Simulation summary

We ran hybrid DFT (HSE06) on Hg1 Li2 Se2 Si1 Te2 in Fmm2, no. 42 ([010], [100] shear strain component = +3.6%) and found that its computed E_gap is 1.36 eV.

When MnNi2 in C2/m is calculated with PBEsol+SOC (remark: not the ground state), the DOS near EF (about ±0.2 eV) is 1.071 states/eV per atom, the largest on-site spin moment is 3.291 μB and the magnitude of the largest atomic orbital magnetic moment is 0.044 μB.